* TiW2Ru (space group No. 71): HSE12s cell volume per atom 15.1 Å3/atom
* Ba2LuZrO6 (space group No. 12): DFT-PBEsol cell volume per atom 15.0 Å3/atom